Calculated properties

Formula & Case & Functional & Remark & ⁹¹Zr quadrupole coupling constant C$_Q$ [MHz] & Voronoi atomic spin population ρ [electrons] \\
\hline
monoclinic ZrO$_2$ & O$_{\mathrm{i}}$-Ta$_{\mathrm{Zr}}$ associate, charge 0, spin 1/2, about C1 symmetry, nucleus: Zr with 8 O at 2.08 to 2.36 Å, 2.11 Å from the atom with the most spin & DD-PBE0 on HSE06 geometries & this charge is never the stable one & 26.3 & -0.017 \\